{"formula": "SiC", "sg": "No. 186", "case": "wurtzite structure, in shear on (10-10) along [-12-10], other stresses relaxed", "xc": "HSE06 on r2SCAN geometries", "remark": "the same calculation in r2SCAN missed its lab check", "ideal shear strength (estimated at the r2SCAN peak strain) [GPa]": 39.7}
{"formula": "TiAl", "sg": "P4/mmm", "case": "L10 structure, in shear on (111) along [1-10], other stresses relaxed", "xc": "PBEsol", "remark": "the same calculation in r2SCAN missed its lab check", "theoretical strength in shear τth (first local maximum of the Cauchy stress) [GPa]": 7.60}
{"formula": "NbN", "sg": "No. 225", "case": "in shear on (111) along [-1-12], other stresses relaxed", "xc": "r2SCAN", "remark": "this method missed its lab check; in r2SCAN the structure is unstable, or nearly so, even before it's strained; earlier instabilities weren't tested", "theoretical strength in shear τth (first local maximum of the Cauchy stress) [GPa]": 25.2, "theoretical shear strength normalised by the shear modulus": 0.189}
{"formula": "LiF", "sg": "Fm-3m", "case": "in shear on (111) along [11-2], other stresses relaxed", "xc": "PBEsol", "remark": "the same calculation in r2SCAN missed its lab check; in r2SCAN an instability sets in before the peak", "theoretical strength in shear τth (first local maximum of the Cauchy stress) [GPa]": 10.8}
{"formula": "ZrN", "sg": "No. 225", "case": "in shear on (110) along [1-10], other stresses relaxed", "xc": "r2SCAN", "remark": "this method missed its lab check; in r2SCAN an instability sets in before the peak", "theoretical strength in shear τth (first local maximum of the Cauchy stress) [GPa]": 26.3, "theoretical shear strength normalised by the shear modulus": 0.126}
{"formula": "InN", "sg": "No. 186", "case": "wurtzite structure, in shear on (0001) along [1-100], other stresses relaxed", "xc": "RPBE", "remark": "the same calculation in r2SCAN missed its lab check", "theoretical strength in shear τth (first local maximum of the Cauchy stress) [GPa]": 10.1}
{"formula": "Mo5Si3", "sg": "No. 140", "case": "W5Si3-type structure, in shear on (110) along [1-11], other stresses relaxed", "xc": "RPBE", "remark": "the same calculation in r2SCAN missed its lab check", "theoretical strength in shear τth (first local maximum of the Cauchy stress) [GPa]": 17.4}
{"formula": "TaSi2", "sg": "No. 180", "case": "C40 structure, in shear on (0001) along [01-10], other stresses relaxed", "xc": "PBEsol", "remark": "the same calculation in r2SCAN missed its lab check", "theoretical strength in shear τth (first local maximum of the Cauchy stress) [GPa]": 20.5}
{"formula": "GaAs", "sg": "No. 216", "case": "ordered alloy with bismuth at a site fraction x = 1/8 on the arsenic sublattice, neutral Ga8As7Bi cell of symmetry F-43m, in shear on (111) along [11-2], other stresses relaxed", "xc": "r2SCAN", "remark": "not checked against measurements; earlier instabilities weren't tested", "theoretical strength in shear τth (first local maximum of the Cauchy stress) [GPa]": 5.16, "engineering shear strain at peak shear stress [%]": 28, "ideal shear strength change (τ_alloy − τ_host)/τ_host [%]": -18.7}
{"formula": "ZrS2", "sg": "No. 164", "case": "1T polytype, in shear on (0001) along [1-100], other stresses relaxed", "xc": "rev-vdW-DF2", "remark": "the same calculation in r2SCAN+rVV10 missed its lab check; the indices depend on the axes' setting, which may be turned 180° about c from the usual one", "theoretical strength in shear τth (first local maximum of the Cauchy stress) [GPa]": 0.50}
{"formula": "GaSb", "sg": "No. 216", "case": "under a constant hydrostatic tension of 2 GPa, in shear on (111) along [11-2], other stresses relaxed, stress and strain counted from the hydrostatic state", "xc": "r2SCAN", "remark": "not checked against measurements", "theoretical strength in shear τth (first local maximum of the Cauchy stress) [GPa]": 4.26, "engineering shear strain at peak shear stress [%]": 35}
{"formula": "RhAl", "sg": "Pm-3m", "case": "in shear on (110) along [1-11], other stresses relaxed", "xc": "PBEsol", "remark": "the same calculation in r2SCAN missed its lab check", "theoretical strength in shear τth (first local maximum of the Cauchy stress) [GPa]": 13.6}